Relaxed structures from a DFT study of P on Ge's site at the 90° Shockley partial in Ge (Fd-3m)

They can include metastable forms and reference structures, such as a clean host or a free molecule. Learned potentials proposed many of the starting structures, and made any amorphous part.

The defect in the dipole's cell (Ge575P, charge -1), relaxed in r2SCAN:
576
Lattice="19.6666 -19.7399 -0.006 21.9507 19.7399 -0.0039 0 0 16.0607" pbc="T T T"
Ge 17.191 -13.558 0.038
Ge 24.108 -13.553 0.039
Ge 19.501 -12.734 0.032
Ge 26.373 -12.679 0.032
Ge 12.457 -10.288 0.028
Ge 19.466 -10.272 -0.006
Ge 14.795 -9.45 -0.005
Ge 10.13 -6.047 0.047
Ge 32.097 3.518 0.042
Ge 32.083 6.036 0.031
Ge 34.413 6.948 0.037
Ge 27.415 9.441 0.005
Ge 22.743 10.284 -0.005
Ge 29.753 10.28 0.029
Ge 15.833 12.708 0.022
Ge 22.71 12.745 0.031
Ge 18.105 13.568 0.027
Ge 25.024 13.565 0.043
Ge 21.939 -16.854 0.089
Ge 17.294 -16.019 0.073
Ge 7.798 -6.953 0.052
Ge 10.118 -3.522 0.07
Ge 33.229 -2.985 0.058
Ge 5.278 -2.871 0.107
Ge 39.674 -0.411 0.142
Ge 36.942 2.874 0.078
Ge 9.037 3.032 0.116
Ge 4.54 3.732 0.096
Ge 18.012 16.018 0.071
Ge 24.923 16.027 0.082
Ge 20.282 16.863 0.08
Ge 2.592 0.423 0.182
Ge 37.339 0.418 0.175
Ge 32.761 -0.597 0.316
Ge 4.944 -0.409 0.257
Ge 9.484 0.653 0.546
Ge 11.858 0.671 1.496
Ge 16.442 -0.414 1.772
Ge 18.801 0.414 1.841
Ge 25.766 0.419 1.824
Ge 29.775 -10.214 1.944
Ge 32.081 -7.071 1.942
Ge 27.535 -6.154 1.937
Ge 20.775 -3.699 1.916
Ge 27.624 -3.711 1.905
Ge 13.727 -3.632 1.901
Ge 16.129 -2.864 1.899
Ge 23.109 -2.857 1.912
Ge 29.923 -2.938 1.911
Ge 30.536 -0.534 1.856
Ge 23.4 -0.406 1.874
Ge 19.093 2.867 1.899
Ge 26.058 2.868 1.913
Ge 12.303 3.053 1.867
Ge 28.462 3.603 1.907
Ge 21.426 3.709 1.914
Ge 14.616 3.76 1.884
Ge 14.674 6.201 1.925
Ge 16.975 7.004 1.947
Ge 10.119 7.11 1.942
Ge 12.43 10.253 1.948
Ge 20.666 -13.56 2.046
Ge 15.997 -12.747 2.04
Ge 22.957 -12.727 2.04
Ge 15.972 -10.275 2.006
Ge 22.921 -10.27 1.998
Ge 18.3 -9.454 1.996
Ge 11.286 -9.433 2.038
Ge 25.21 -9.421 1.989
Ge 18.334 -6.989 1.957
Ge 25.237 -6.974 1.955
Ge 11.302 -6.921 2.042
Ge 20.664 -6.161 1.952
Ge 34.355 -6.229 2.028
Ge 13.66 -6.119 1.959
Ge 28.547 6.096 1.982
Ge 21.538 6.171 1.951
Ge 30.905 6.9 2.03
Ge 23.87 6.996 1.962
Ge 16.996 9.449 1.984
Ge 30.919 9.415 2.036
Ge 23.905 9.461 1.998
Ge 19.289 10.288 1.995
Ge 26.237 10.275 2.011
Ge 19.251 12.743 2.033
Ge 26.212 12.749 2.045
Ge 21.546 13.571 2.044
Ge 18.483 -16.85 2.09
Ge 20.773 -16.018 2.089
Ge 13.675 -13.596 2.051
Ge 6.587 -6.15 2.064
Ge 34.298 -3.801 2.073
Ge 6.508 -3.673 2.102
Ge 36.533 -2.892 2.08
Ge 8.826 -2.77 2.117
Ge 33.393 2.743 2.061
Ge 5.688 2.897 2.115
Ge 35.699 3.672 2.074
Ge 7.909 3.83 2.112
Ge 7.85 6.262 2.051
Ge 21.443 16.027 2.084
Ge 23.734 16.856 2.097
Ge 1.483 -0.418 2.184
Ge 36.234 -0.437 2.184
Ge 40.755 0.426 2.163
Ge 33.884 0.311 2.272
Ge 6.052 0.444 2.291
Ge 8.431 -0.325 2.482
Ge 12.926 -0.311 3.578
P 29.065 0.323 3.727
Ge 15.324 0.427 3.755
Ge 28.626 -7.019 3.942
Ge 30.938 -6.312 3.945
Ge 30.934 -3.915 3.909
Ge 17.276 -3.702 3.914
Ge 24.218 -3.68 3.926
Ge 19.636 -2.876 3.918
Ge 26.544 -2.866 3.913
Ge 12.558 -2.762 3.9
Ge 19.912 -0.42 3.859
Ge 26.787 -0.395 3.883
Ge 22.259 0.428 3.871
Ge 29.565 2.707 3.939
Ge 15.665 2.874 3.883
Ge 22.553 2.882 3.922
Ge 17.983 3.699 3.91
Ge 24.912 3.707 3.926
Ge 11.256 3.938 3.9
Ge 18.087 6.159 3.95
Ge 11.26 6.341 3.937
Ge 13.575 7.045 3.937
Ge 19.496 -12.738 4.048
Ge 26.37 -12.685 4.047
Ge 12.445 -10.307 4.043
Ge 19.463 -10.276 4.009
Ge 26.337 -10.252 4
Ge 14.786 -9.462 4.009
Ge 21.773 -9.445 4.001
Ge 28.625 -9.437 3.954
Ge 14.818 -6.974 3.971
Ge 21.805 -6.983 3.965
Ge 17.172 -6.17 3.959
Ge 24.115 -6.141 3.958
Ge 32.054 5.994 4.044
Ge 25.023 6.173 3.967
Ge 34.394 6.92 4.05
Ge 20.399 6.996 3.962
Ge 27.378 6.967 3.979
Ge 13.576 9.465 3.955
Ge 20.431 9.457 3.998
Ge 27.412 9.451 4.015
Ge 15.866 10.276 3.995
Ge 22.743 10.283 4.01
Ge 29.753 10.281 4.042
Ge 15.831 12.711 4.035
Ge 22.711 12.745 4.047
Ge 18.102 13.571 4.045
Ge 21.938 -16.857 4.106
Ge 17.284 -16.026 4.089
Ge 17.185 -13.564 4.053
Ge 24.105 -13.557 4.054
Ge 7.8 -6.953 4.065
Ge 10.13 -6.047 4.061
Ge 10.12 -3.522 4.085
Ge 33.144 -2.977 4.068
Ge 5.278 -2.871 4.123
Ge 36.929 2.867 4.092
Ge 9.039 3.032 4.131
Ge 32.071 3.445 4.051
Ge 4.539 3.729 4.112
Ge 25.024 13.564 4.058
Ge 18.007 16.023 4.089
Ge 24.922 16.026 4.098
Ge 20.278 16.864 4.098
Ge 32.599 -0.576 4.237
Ge 39.635 -0.414 4.172
Ge 2.59 0.422 4.201
Ge 37.277 0.406 4.209
Ge 4.944 -0.409 4.275
Ge 9.489 0.653 4.561
Ge 11.862 0.671 5.51
Ge 30.276 -0.557 5.555
Ge 16.44 -0.414 5.791
Ge 27.52 -6.185 5.949
Ge 20.766 -3.703 5.932
Ge 27.582 -3.749 5.928
Ge 13.727 -3.632 5.917
Ge 29.87 -2.982 5.871
Ge 16.129 -2.865 5.916
Ge 23.096 -2.862 5.931
Ge 23.342 -0.406 5.891
Ge 18.798 0.414 5.862
Ge 25.676 0.442 5.89
Ge 19.091 2.866 5.916
Ge 26.038 2.882 5.946
Ge 12.305 3.053 5.883
Ge 21.424 3.709 5.933
Ge 14.617 3.76 5.899
Ge 14.675 6.201 5.941
Ge 15.966 -10.282 6.021
Ge 22.914 -10.277 6.014
Ge 29.774 -10.216 5.959
Ge 18.295 -9.459 6.011
Ge 25.204 -9.432 6.004
Ge 32.084 -7.081 5.953
Ge 18.329 -6.993 5.972
Ge 25.222 -6.988 5.97
Ge 20.658 -6.165 5.968
Ge 34.347 -6.213 6.032
Ge 13.659 -6.12 5.974
Ge 28.442 3.627 5.958
Ge 28.537 6.114 5.981
Ge 21.538 6.171 5.967
Ge 30.901 6.897 6.044
Ge 16.976 7.003 5.962
Ge 23.868 6.997 5.979
Ge 10.119 7.109 5.957
Ge 16.996 9.449 5.997
Ge 30.918 9.413 6.048
Ge 23.905 9.462 6.014
Ge 12.431 10.246 5.964
Ge 19.289 10.288 6.01
Ge 26.237 10.276 6.027
Ge 19.25 12.743 6.047
Ge 18.479 -16.852 6.104
Ge 20.769 -16.021 6.104
Ge 13.661 -13.606 6.067
Ge 20.662 -13.564 6.061
Ge 15.987 -12.756 6.053
Ge 22.954 -12.732 6.055
Ge 11.285 -9.434 6.051
Ge 11.302 -6.921 6.056
Ge 6.589 -6.15 6.078
Ge 34.28 -3.774 6.071
Ge 6.511 -3.674 6.116
Ge 36.518 -2.88 6.092
Ge 8.829 -2.77 6.131
Ge 33.364 2.739 6.096
Ge 5.69 2.897 6.13
Ge 35.684 3.657 6.086
Ge 7.91 3.829 6.127
Ge 7.85 6.261 6.066
Ge 26.214 12.749 6.06
Ge 21.545 13.57 6.059
Ge 21.441 16.027 6.099
Ge 23.732 16.855 6.113
Ge 1.476 -0.42 6.201
Ge 36.109 -0.435 6.212
Ge 40.743 0.424 6.177
Ge 33.678 0.271 6.287
Ge 6.057 0.445 6.305
Ge 8.435 -0.325 6.496
Ge 12.926 -0.311 7.595
Ge 29.184 0.334 7.649
Ge 26.816 -0.413 7.847
Ge 15.323 0.427 7.774
Ge 30.938 -6.294 7.94
Ge 30.934 -3.887 7.897
Ge 17.277 -3.701 7.932
Ge 24.208 -3.691 7.943
Ge 19.636 -2.875 7.937
Ge 26.521 -2.864 7.923
Ge 12.558 -2.762 7.915
Ge 19.906 -0.419 7.885
Ge 22.25 0.43 7.907
Ge 29.623 2.768 7.948
Ge 15.664 2.875 7.9
Ge 22.549 2.884 7.944
Ge 17.983 3.698 7.927
Ge 11.256 3.938 7.915
Ge 19.459 -10.279 8.024
Ge 26.339 -10.25 8.015
Ge 14.79 -9.455 8.025
Ge 21.769 -9.448 8.016
Ge 28.628 -9.436 7.971
Ge 14.821 -6.969 7.987
Ge 21.799 -6.988 7.981
Ge 28.629 -7.017 7.957
Ge 17.174 -6.168 7.975
Ge 24.108 -6.149 7.973
Ge 24.905 3.716 7.959
Ge 18.088 6.157 7.964
Ge 25.02 6.178 7.988
Ge 11.26 6.341 7.953
Ge 13.575 7.044 7.954
Ge 20.399 6.996 7.979
Ge 27.379 6.966 7.997
Ge 13.575 9.464 7.972
Ge 20.432 9.456 8.012
Ge 27.412 9.45 8.031
Ge 15.864 10.281 8.004
Ge 22.744 10.282 8.026
Ge 15.827 12.718 8.04
Ge 21.94 -16.856 8.118
Ge 17.281 -16.027 8.102
Ge 17.18 -13.565 8.067
Ge 24.106 -13.556 8.069
Ge 19.492 -12.741 8.061
Ge 26.372 -12.684 8.062
Ge 12.451 -10.293 8.058
Ge 7.8 -6.954 8.08
Ge 10.131 -6.047 8.076
Ge 10.12 -3.522 8.1
Ge 33.163 -3.001 8.109
Ge 5.281 -2.872 8.136
Ge 36.923 2.869 8.106
Ge 9.039 3.032 8.147
Ge 32.081 3.507 8.074
Ge 4.541 3.73 8.126
Ge 32.071 6.031 8.066
Ge 34.403 6.941 8.066
Ge 29.754 10.28 8.057
Ge 22.712 12.744 8.06
Ge 18.099 13.573 8.057
Ge 25.025 13.563 8.073
Ge 17.998 16.026 8.099
Ge 24.926 16.025 8.111
Ge 20.271 16.865 8.11
Ge 39.608 -0.414 8.177
Ge 2.599 0.423 8.209
Ge 37.236 0.405 8.209
Ge 4.95 -0.41 8.286
Ge 32.685 -0.619 8.464
Ge 9.489 0.653 8.576
Ge 30.341 -0.641 9.545
Ge 11.861 0.671 9.526
Ge 16.439 -0.414 9.81
Ge 20.771 -3.701 9.95
Ge 27.59 -3.735 9.933
Ge 13.727 -3.631 9.933
Ge 29.903 -3.024 9.903
Ge 16.129 -2.864 9.933
Ge 23.102 -2.858 9.949
Ge 23.381 -0.404 9.905
Ge 18.796 0.415 9.886
Ge 25.735 0.427 9.879
Ge 19.09 2.868 9.935
Ge 12.304 3.054 9.899
Ge 14.616 3.761 9.916
Ge 15.97 -10.275 10.037
Ge 22.918 -10.273 10.028
Ge 29.774 -10.215 9.976
Ge 18.298 -9.456 10.027
Ge 25.208 -9.428 10.019
Ge 32.078 -7.065 9.963
Ge 18.332 -6.99 9.989
Ge 25.229 -6.983 9.984
Ge 20.661 -6.163 9.984
Ge 27.528 -6.175 9.962
Ge 13.661 -6.117 9.99
Ge 26.065 2.875 9.954
Ge 28.47 3.639 9.964
Ge 21.423 3.711 9.954
Ge 28.541 6.121 10.004
Ge 14.674 6.202 9.958
Ge 21.537 6.172 9.985
Ge 16.975 7.004 9.974
Ge 23.868 7 10
Ge 10.12 7.11 9.973
Ge 16.996 9.449 10.006
Ge 23.905 9.463 10.031
Ge 12.428 10.257 9.975
Ge 19.289 10.287 10.023
Ge 26.237 10.275 10.043
Ge 18.481 -16.849 10.115
Ge 20.772 -16.018 10.116
Ge 13.669 -13.592 10.083
Ge 20.664 -13.561 10.075
Ge 15.994 -12.748 10.07
Ge 22.956 -12.729 10.069
Ge 11.288 -9.428 10.068
Ge 11.302 -6.917 10.072
Ge 6.589 -6.15 10.093
Ge 34.356 -6.234 10.053
Ge 34.295 -3.804 10.103
Ge 6.511 -3.674 10.131
Ge 36.523 -2.885 10.113
Ge 8.828 -2.77 10.146
Ge 33.378 2.769 10.117
Ge 5.689 2.897 10.144
Ge 35.698 3.673 10.105
Ge 7.909 3.83 10.142
Ge 7.85 6.262 10.081
Ge 30.904 6.912 10.065
Ge 30.919 9.422 10.066
Ge 19.251 12.742 10.058
Ge 26.214 12.749 10.076
Ge 21.546 13.57 10.071
Ge 21.443 16.027 10.108
Ge 23.735 16.854 10.123
Ge 1.481 -0.42 10.2
Ge 40.752 0.427 10.168
Ge 36.159 -0.432 10.26
Ge 6.057 0.445 10.318
Ge 33.767 0.32 10.424
Ge 8.435 -0.325 10.511
Ge 12.924 -0.31 11.611
Ge 29.319 0.306 11.7
Ge 26.903 -0.41 11.841
Ge 15.32 0.427 11.79
Ge 30.955 -3.894 11.941
Ge 17.28 -3.698 11.947
Ge 26.548 -2.854 11.939
Ge 12.557 -2.762 11.931
Ge 19.923 -0.418 11.899
Ge 22.276 0.427 11.919
Ge 15.663 2.875 11.916
Ge 17.98 3.702 11.943
Ge 11.255 3.939 11.931
Ge 19.465 -10.272 12.039
Ge 26.341 -10.247 12.031
Ge 14.794 -9.45 12.041
Ge 21.776 -9.442 12.031
Ge 28.63 -9.429 11.986
Ge 14.824 -6.965 12.002
Ge 21.808 -6.982 11.995
Ge 28.633 -7.009 11.975
Ge 30.947 -6.297 11.968
Ge 17.177 -6.165 11.991
Ge 24.118 -6.141 11.988
Ge 24.228 -3.682 11.956
Ge 19.639 -2.873 11.953
Ge 29.654 2.765 11.952
Ge 22.561 2.882 11.956
Ge 24.922 3.706 11.967
Ge 18.086 6.162 11.98
Ge 25.027 6.172 12.001
Ge 11.259 6.342 11.969
Ge 20.398 6.997 11.994
Ge 27.382 6.969 12.017
Ge 13.572 7.052 11.968
Ge 13.572 9.474 11.988
Ge 20.431 9.457 12.028
Ge 27.413 9.452 12.049
Ge 15.869 10.268 12.019
Ge 22.743 10.285 12.041
Ge 21.939 -16.855 12.132
Ge 17.294 -16.018 12.116
Ge 17.19 -13.557 12.082
Ge 24.107 -13.555 12.084
Ge 19.5 -12.734 12.077
Ge 26.372 -12.682 12.077
Ge 12.456 -10.286 12.074
Ge 7.799 -6.95 12.096
Ge 10.131 -6.045 12.092
Ge 10.119 -3.521 12.116
Ge 33.187 -3.008 12.131
Ge 36.941 2.879 12.121
Ge 32.097 3.524 12.095
Ge 4.54 3.731 12.14
Ge 32.08 6.044 12.083
Ge 34.411 6.951 12.084
Ge 29.753 10.285 12.074
Ge 15.837 12.698 12.057
Ge 22.711 12.746 12.075
Ge 18.105 13.568 12.071
Ge 25.025 13.562 12.088
Ge 18.014 16.019 12.113
Ge 24.924 16.025 12.126
Ge 20.283 16.863 12.122
Ge 5.279 -2.872 12.151
Ge 39.662 -0.412 12.182
Ge 2.594 0.423 12.218
Ge 37.322 0.423 12.217
Ge 9.037 3.033 12.162
Ge 4.946 -0.41 12.298
Ge 32.758 -0.624 12.544
Ge 9.486 0.654 12.592
Ge 11.858 0.671 13.542
Ge 30.413 -0.626 13.679
Ge 16.443 -0.413 13.823
Ge 13.727 -3.63 13.948
Ge 29.928 -3.01 13.943
Ge 16.129 -2.863 13.947
Ge 23.424 -0.404 13.913
Ge 18.803 0.416 13.896
Ge 25.799 0.414 13.888
Ge 19.092 2.869 13.947
Ge 12.303 3.053 13.914
Ge 14.614 3.763 13.93
Ge 22.922 -10.269 14.044
Ge 29.774 -10.211 13.992
Ge 18.303 -9.45 14.042
Ge 25.212 -9.422 14.035
Ge 32.079 -7.06 13.996
Ge 18.337 -6.986 14.003
Ge 25.237 -6.976 14
Ge 20.667 -6.158 13.998
Ge 27.536 -6.162 13.981
Ge 13.661 -6.116 14.005
Ge 20.78 -3.696 13.962
Ge 27.61 -3.721 13.957
Ge 23.115 -2.854 13.96
Ge 26.083 2.867 13.963
Ge 28.488 3.624 13.973
Ge 21.425 3.709 13.963
Ge 28.549 6.11 14.016
Ge 14.673 6.204 13.97
Ge 21.539 6.172 13.998
Ge 16.974 7.004 13.993
Ge 23.87 6.997 14.011
Ge 10.119 7.113 13.989
Ge 16.996 9.449 14.028
Ge 23.905 9.462 14.045
Ge 12.428 10.262 13.997
Ge 19.289 10.287 14.039
Ge 18.486 -16.848 14.132
Ge 20.775 -16.016 14.132
Ge 13.681 -13.583 14.098
Ge 20.667 -13.559 14.091
Ge 16.003 -12.741 14.086
Ge 22.959 -12.726 14.085
Ge 15.975 -10.269 14.052
Ge 11.289 -9.426 14.084
Ge 11.303 -6.916 14.088
Ge 34.365 -6.25 14.063
Ge 6.587 -6.15 14.11
Ge 34.318 -3.829 14.114
Ge 6.508 -3.674 14.147
Ge 36.539 -2.891 14.121
Ge 33.405 2.776 14.127
Ge 35.714 3.686 14.12
Ge 7.85 6.263 14.097
Ge 30.908 6.915 14.081
Ge 30.92 9.424 14.081
Ge 26.238 10.272 14.061
Ge 19.252 12.741 14.076
Ge 26.213 12.747 14.093
Ge 21.546 13.571 14.088
Ge 21.444 16.027 14.127
Ge 23.736 16.856 14.14
Ge 8.826 -2.77 14.162
Ge 1.492 -0.418 14.219
Ge 36.252 -0.429 14.239
Ge 40.77 0.43 14.19
Ge 5.687 2.898 14.16
Ge 7.908 3.831 14.158
Ge 6.05 0.444 14.334
Ge 33.916 0.351 14.42
Ge 8.43 -0.326 14.527
Ge 12.923 -0.311 15.625
Ge 15.32 0.428 15.802
Ge 12.556 -2.762 15.946
Ge 19.932 -0.418 15.907
Ge 26.945 -0.405 15.883
Ge 29.383 0.277 15.851
Ge 22.29 0.424 15.92
Ge 15.663 2.875 15.929
Ge 11.254 3.938 15.946
Ge 26.344 -10.243 16.047
Ge 21.776 -9.441 16.046
Ge 28.632 -9.421 16.002
Ge 14.825 -6.966 16.017
Ge 21.81 -6.981 16.01
Ge 28.639 -6.999 15.994
Ge 30.946 -6.265 15.998
Ge 17.178 -6.164 16.005
Ge 24.12 -6.138 16.003
Ge 30.981 -3.853 15.986
Ge 17.282 -3.698 15.96
Ge 24.233 -3.68 15.97
Ge 19.643 -2.872 15.964
Ge 26.55 -2.844 15.959
Ge 29.66 2.749 15.968
Ge 22.561 2.88 15.966
Ge 17.982 3.7 15.956
Ge 24.92 3.703 15.967
Ge 18.086 6.16 15.995
Ge 25.027 6.169 16.013
Ge 11.259 6.341 15.983
Ge 13.573 7.047 15.983
Ge 20.398 6.997 16.008
Ge 27.387 6.951 16.032
Ge 13.575 9.467 16.002
Ge 20.431 9.457 16.044
Ge 15.867 10.274 16.041
